Simulation summary

Compound  Symmetry  Case  Method  Remark  Result
reaction Co(CH3C(O)CHC(CH2)O)(acac)2* → Co(acac)2* + CH3C(O)CHC(CH2)O* on Co/Si-terminated CoSi(100)  -  acac: acetylacetonate  RPBE//rev-vdW-DF2  this method puts whole depositions too far uphill  surface reaction energy ΔE, each adsorbate in its own cell -0.89 eV
c-Si  -  point defect Mn_{Si}, overall spin moment 3 μB when the defect charge is 0, 4 μB when it is -1  HSE06 + one-dimensional multiphonon theory  may be a broken-symmetry spin state; from an extrapolated curve; other routes probably dominate; such values missed their lab check badly, and real capture can be far faster  electron capture cross section by direct multiphonon emission at 300 K for the defect in charge state 0 4.8e-21 cm²; electron capture cross section by direct multiphonon emission at 150 K for the defect in charge state 0 4.1e-23 cm²; electron capture cross section by direct multiphonon emission at 450 K for the defect in charge state 0 8.6e-20 cm²; nonradiative electron capture coefficient at 300 K, direct multiphonon emission, for a center initially in charge state 0 1e-13 cm³/s; Eσ for electron capture near 300 K, initial charge state q = 0 0.19 eV; σp (direct multiphonon, 300 K, q = -1) 2.6e-21 cm²
3C-CSi  F-43m, cubic  vanadium-for-C substitution, defect charge +3, off-center V resembling an interstitial next to a vacancy, scattering by free carriers excluded, 1e20 defects per cm³  r2SCAN + T-matrix and Boltzmann transport  this method missed its lab check on dopants that give free carriers; the defect's scattering is probably a little low; may not be converged in the phonon mesh  loss of lattice thermal conductivity (LTC) at 300 K 65 %; increase in inverse thermal conductivity at 300 K 3.7 m K/kW
c-CH2CH2CH2CH2CH2CH/Ru(0001)  -  -  r2SCAN+rVV10//rev-vdW-DF2  the same calculation in rev-vdW-DF2 missed its lab check  formation energy ΔEf with respect to gaseous CH4 and H2 3.93 eV
clean TiN(100) slab versus an a-Si3N4 slab with mixed termination (4.3 NH2 + 4.3 NH per nm²)  -  initial uptake of tricarbonyl(trimethylenemethane)ruthenium after the inhibitor pyridine (100 Pa; a layer with a one-molecule gap in each cell wherever it stays), precursor pressure at the surface 10 Pa  transition-state theory on rev-vdW-DF2//r2SCAN+rVV10 (no better than guessing on published processes)  this method missed its lab check on sticking probabilities; first steps on ideal surfaces, not a film's selectivity; one patch of a glass that a learned potential made; the limits are for a further step that takes 1 s or no time; the slab has a lower form; this approach missed its lab check on selectivity; uptake on TiN(100) may be too low  lower limit of log10 of the uptake rate on TiN(100) over that on Si3N4 at 150 °C -15.2; lower limit of log10 of the uptake rate on TiN(100) over that on Si3N4 at 250 °C -13.4; lower limit of log10 of the uptake rate on TiN(100) over that on Si3N4 at 350 °C -13.2; upper bound on log10(r_TiN(100)/r_Si3N4) at 150 °C -10.0; upper bound on log10(r_TiN(100)/r_Si3N4) at 250 °C -7.8; upper bound on log10(r_TiN(100)/r_Si3N4) at 350 °C -6.3
CH3C(O)CHC(CH2)O/IrSi(011), Si-terminated, axes b < a < c  -  -  rev-vdW-DF2  this method missed its lab check  formation energy referenced to gas-phase CH4, H2O and H2 3.51 eV
bare (111) face of copper  -  reaction ethanedithiol → C2H5S2* + H* (by S-H scission; ethanedithiol = 1,2-ethanedithiol), in-plane cell area 0.88 nm², pressure of the gas 10 Pa  transition-state theory on rev-vdW-DF2//r2SCAN+rVV10  this method missed its lab check on sticking probabilities; assumes that the H is carried off  lg(r_net / s⁻¹) per site, competing pathways excluded, T = 150 °C 4.4; lg(r_net / s⁻¹) per site, competing pathways excluded, T = 250 °C 4.4; lg(r_net / s⁻¹) per site, competing pathways excluded, T = 350 °C 4.2; lg(r_net / s⁻¹) per site, competing pathways excluded, T = 450 °C 4.0
the gas-phase ion-pair formation e⁻ + FeF2 → FeF⁺ + F⁻ + e⁻  -  -  r2SCAN-D4//ωB97X-D3(BJ)  not checked against measurements  thermochemical onset at 0 K 10.76 eV